{"compound": "O at an interstitial site near the interface between (11̄00)-oriented 4H-SiC and its SiO₂ overlayer", "system": "depth 0.0 Å on the 4H-SiC side of interface 2, 1-C/1-Si bonded at q = +1, 2-fold Si bonded at q = -2", "method": "HSE", "remark": "one site in one model; shallow levels aren't counted; the defect moves or rebonds away from this site", "stable charge state at the VBM of 4H-SiC [e]": 0.00, "defect charge state with the Fermi level at the conduction band edge of 4H-SiC [e]": -2}